{"formula": "thermal ALD of RuAl on Al-terminated RuAl(100) from Ru(acac)2(CO)2, then AlCl3, then H2", "case": "doses: 10 Pa for 2 s then 100 Pa for 10 s then 100 Pa for 10 s, with 5 s purges, acac: acetylacetonate", "xc": "a mean-field microkinetic model on RPBE//rev-vdW-DF2 (worse than guessing on published processes)", "remark": "this model missed its lab check; the model has no sink for the precursor's carbon, so any that stays limits growth; saturation is unsure, as dense layers rebuild the surface; no growth of RuAl, with solid Al2O3 favoured; that may be false, as this functional puts deposition too far uphill; not yet steady", "net areal density of Al atoms added per cycle at 400 °C [atoms/nm²]": -0.045, "net areal density of Ru atoms added per cycle at 400 °C [atoms/nm²]": 0.00}
{"formula": "thermal ALD of CuAl2 on Al-terminated θ-CuAl2(001) from Cu(P(CH3)3)(acac), then Al(CH3)3", "case": "doses: 10 Pa for 2 s then 100 Pa for 10 s, with 5 s purges, acac: acetylacetonate", "xc": "a mean-field microkinetic model on optB88-vdW//rev-vdW-DF2 (worse than guessing on published processes)", "remark": "this model missed its lab check; the precursor already loosens a ligand as it lands; the model has no sink for the precursor's carbon, so any that stays limits growth; saturation is unsure, as dense layers rebuild the surface; no growth of CuAl2, with solid Al2O3 favoured; that may be false, as this functional puts deposition too far uphill", "net areal density of Al atoms added per cycle at 100 °C [atoms/nm²]": 0.00, "net areal density of Cu atoms added per cycle at 100 °C [atoms/nm²]": 0.00, "net areal density of Al atoms added per cycle at 200 °C [atoms/nm²]": 0.00, "net areal density of Cu atoms added per cycle at 200 °C [atoms/nm²]": 0.00}
{"formula": "thermal ALD of RhAl on Al/Rh-terminated RhAl(110) from RhF6, then Al(C2H5)3", "case": "doses: 10 Pa for 2 s then 100 Pa for 10 s, with 5 s purges", "xc": "a mean-field microkinetic model on optB88-vdW//rev-vdW-DF2 (worse than guessing on published processes)", "remark": "this model missed its lab check; saturation is unsure, as dense layers rebuild the surface; no growth of RhAl, with solid AlF3 favoured; that may be false, as this functional puts deposition too far uphill; a gap in growth may be false, as a full layer can jam in the model", "net areal density of Al atoms added per cycle at 300 °C [atoms/nm²]": 0.00, "net areal density of Rh atoms added per cycle at 300 °C [atoms/nm²]": 0.00}
{"formula": "thermal ALD of TiAl on Al-terminated γ-TiAl(110) from Ti(N(CH3)2)2Cl2, then Al(CH3)3, then H2", "case": "doses: 10 Pa for 2 s then 100 Pa for 10 s then 100 Pa for 10 s, with 5 s purges", "xc": "a mean-field microkinetic model on optB88-vdW//rev-vdW-DF2 (worse than guessing on published processes)", "remark": "this model missed its lab check; growth from the precursor alone may be false; the model has no sink for the precursor's carbon, so any that stays limits growth; saturation is unsure, as dense layers rebuild the surface; no growth of TiAl, with solid TiC favoured; that may be false, as this functional puts deposition too far uphill; not yet steady", "net areal density of Al atoms added per cycle at 200 °C [atoms/nm²]": 0.00, "net areal density of Ti atoms added per cycle at 200 °C [atoms/nm²]": 0.00, "net areal density of Al atoms added per cycle at 300 °C [atoms/nm²]": 0.032, "net areal density of Ti atoms added per cycle at 300 °C [atoms/nm²]": 0.00}
{"formula": "thermal ALD of IrAl on Al/Ir-terminated IrAl(110) from IrH(PF3)4, then Al(C2H5)3", "case": "doses: 10 Pa for 2 s then 100 Pa for 10 s, with 5 s purges", "xc": "a mean-field microkinetic model on rev-vdW-DF2 (worse than guessing on published processes)", "remark": "this model missed its lab check; growth from the precursor alone may be false; no growth of IrAl, with solid C favoured; that may be false, as this functional puts deposition too far uphill; not yet steady", "net areal density of Al atoms added per cycle at 200 °C [atoms/nm²]": 0.00, "net areal density of Ir atoms added per cycle at 200 °C [atoms/nm²]": 0.00, "net areal density of Al atoms added per cycle at 400 °C [atoms/nm²]": 0.044, "net areal density of Ir atoms added per cycle at 400 °C [atoms/nm²]": 0.00}
{"formula": "thermal ALD of NiAl on Al/Ni-terminated NiAl(110) from NiCl2, then Al(N(CH3)2)3, then H2", "case": "doses: 10 Pa for 2 s then 100 Pa for 10 s then 100 Pa for 10 s, with 5 s purges", "xc": "a mean-field microkinetic model on optB88-vdW//rev-vdW-DF2 (worse than guessing on published processes)", "remark": "this model missed its lab check; growth from the precursor alone may be false; the cycles deposit an excess of the co-reactant's metal, off the film's composition; the amount may depend on the film's assumed reach", "net areal density of Al atoms added per cycle at 400 °C [atoms/nm²]": 92, "net areal density of Ni atoms added per cycle at 400 °C [atoms/nm²]": 28}